polar Pca2₁ phase of Hf₀.₅Zr₀.₅O₂ with 6.25 cat.% Gd and compensating vacancies on 1.56% of O sites, (111)-oriented film, ε = -1% (biaxial), one Hf₁₅Zr₁₅Gd₂O₆₃ special quasirandom structure, monodomain, x1 along the long cell axis, x3 along P referenced to fluorite / DFT (LDA) (remark: not checked against measurements) / elastic stiffness constant C11: 410 GPa / elastic stiffness constant C22: 393 GPa / elastic stiffness constant C33: 378 GPa / elastic stiffness constant C23: 137 GPa / elastic stiffness constant C13: 143 GPa / elastic stiffness constant C12: 178 GPa
amorphous SiO2 with 4.1 OH per nm², reaction O-[C3H9Si]* + SiH(NMe2)3 → O-SiH(NMe2)2* + [C3H9Si]NMe2 (SiH(NMe2)3 = tris(dimethylamino)silane) at a full inhibitor layer of (dimethylamino)trimethylsilane (bound by SiMe3(NMe2) + H* → SiC3H9* + C2H7N; 2.8 per nm²), less one molecule per cell,, 1.45 nm² cell, gas at 10 Pa / transition-state theory on rev-vdW-DF2//r2SCAN+rVV10 (remark: not checked against measurements; one patch of a glass that a learned potential made; the slab has a lower form; with estimated vibrations) / log10 of the net turnover frequency in s⁻¹ at 150 °C, neglecting competing reactions: -26.2 / log10 of the net turnover frequency in s⁻¹ at 250 °C, neglecting competing reactions: -21.8 / log10 of the net turnover frequency in s⁻¹ at 350 °C, neglecting competing reactions: -18.7
InGaZnO₄ with an amorphous structure, O atom (bonded to 1 In, 1 Ga and 1 Zn; 1.81 Å from the defect) at interstitial H (charge -1; as a hydroxyl; nearest metals Ga at 2.6 Å, Zn at 2.6 Å, Zn at 2.7 Å, In at 3.0 Å and Ga at 3.2 Å) / HSE06 on r2SCAN geometries (remark: such values missed their lab check; a learned potential made the glass; it may ionize in a larger cell; metals trap two of the electrons, and in HSE06 such forms are almost never as stable as charge +1; includes a lasting rearrangement of the glass) / ¹⁷O quadrupole coupling C_Q (eQV_zz/h): 4.22 MHz
hydroxylated monoclinic-phase HfO₂ (1̄11), OH site density 2.3 per nm² terminal plus 2.3 per nm² bridging, reaction O-H* + O-Hf(C5H5)(NMe2)2* → (O)2Hf(C5H5)(NMe2)* + HNMe2 (later ligand exchange; following O-H* + HfCp(NMe2)3 → O-Hf(C5H5)(NMe2)2* + HNMe2; the grafted Hf is bonded to two O of the surface), 1.31 nm² slab cell / transition-state theory on rev-vdW-DF2//r2SCAN+rVV10 (remark: r2SCAN+rVV10 missed its lab check on barriers; a higher saddle may lie on the way) / log10[k(100 °C)/s⁻¹]: 4.3 / log10[k(200 °C)/s⁻¹]: 6.3 / log10[k(300 °C)/s⁻¹]: 7.6 / log10[k(400 °C)/s⁻¹]: 8.5
dimolybdenum nitride in I4₁/amd, Co dissolved, chemical-potential range limited by precipitation of the pure elements or by vacancies forming spontaneously, without other compounds as competing phases / optB86b-vdW on r2SCAN geometries (remark: not checked against measurements; the host's order may not be its lowest; the perfect host can distort, which makes this less sure; a lower, rearranged form of the interstitial may be missing; this route is in doubt) / Q_int (equilibrium, Mo-rich, from the most stable site): 3.92 eV / Q_int (equilibrium, N-rich, from the most stable site): 4.17 eV
Cl on As's site in free-standing monolayer arsenene (buckled honeycomb) / r2SCAN+rVV10 / favored charge state with the Fermi energy at the gap centre: 0.00 e
NiSi(010) (clean surface, Pnma indexing, b = shortest axis), N atom (in H7NSi3; bonded to 3 Si, and to Si of the surface) of reacted trisilylamine (split into H7NSi3 (on Ni and Si), H (on Si) and H (on Ni)), 0.89 nm⁻² coverage / RPBE ΔSCF on r2SCAN+rVV10 geometries (remark: its lab check passed, but had no case like this; the thin slab distorts; the surface is metastable, as it has a lower form; other products may be lower) / EB(N 1s) (EF = 0, calibrated to one experimental line): 398.37 eV
Zr₅Pb₃Si in P6₃/mcm, structure optimized with r2SCAN / LAK / average Fermi velocity: 3.45 ×10⁵ m/s
wurtzite AlN in P63mc, C on Al's site, charge +1, no free-carrier scattering, 1e20 defects/cm³ / PBEsol (partly with r2SCAN force constants) + T-matrix and Boltzmann transport (remark: the same calculation in r2SCAN missed its lab check on dopants that give free carriers; the defect's scattering is probably a little low) / mean phonon relaxation rate due to defect scattering at 2 THz: 0.10 ns⁻¹ / mean phonon relaxation rate due to defect scattering at 3 THz: 0.69 ns⁻¹ / mean phonon relaxation rate due to defect scattering at 4 THz: 2.8 ns⁻¹ / mean phonon relaxation rate due to defect scattering at 6 THz: 22 ns⁻¹ / mean phonon relaxation rate due to defect scattering at 8 THz: 78 ns⁻¹ / mean phonon relaxation rate due to defect scattering at 12 THz: 130 ns⁻¹
gas-phase reaction PH2(tBu) → PH2 + tBu / PBE0-D3(BJ) / P-C bond length to the leaving ligand in the reactant: 1.873 Å / sum of Wiberg-Mayer bond orders to the leaving ligand: 0.95 / relaxed force constant of the dissociating bond: 247 N/m / atoms-in-molecules (AIM) charge on the leaving ligand in the reactant: -0.39 e / vertical bond dissociation energy, electronic energy only: 312 kJ mol⁻¹
gaseous Ga(nPr), name: propylgallium / ωB97M-V//ωB97X-D3(BJ) (remark: not checked against measurements) / AIE: 7.28 eV
GeH(SiH₃)(OH)-H + H₂O₂ reaction (aqueous Ge-H oxidation, cluster model of SiGe), microsolvated by 3 additional waters, 1 mol/L etchant, concerted oxidation / PBE0-D3(BJ)/SMD//B3LYP-D4 (remark: this method missed its lab check) / ΔG of the reactant complex vs. separated reactants (25 °C): 18.9 kJ mol⁻¹ / GTS − ΣG(isolated reactants) (25 °C, Ge-O and H-O formed, Ge-H and O-O cleaved, 4 H transferred): 126.4 kJ mol⁻¹ / Gibbs free energy change from the separated reactants to the product complex at 25 °C: -362.4 kJ mol⁻¹